- ZrSn2Te6 [R-3]: r2SCAN+D3(BJ) volume 32 A^3/atom
- MgPb2SnS4 [C2/m], at 3 GPa: DFT-PBEsol volume 22 A^3/atom
- ordered Ba0.5Sr0.5O2 [Cmmm], (100) biaxial strain, ε = +0.5%: DFT-PBEsol (remark: doubtful: two programs disagree under PBEsol) ε(0) 22
- Ru2RhNiAl4 [Pmm2]: DFT-PBEsol elastic-constant Debye temperature T_D 558.1 K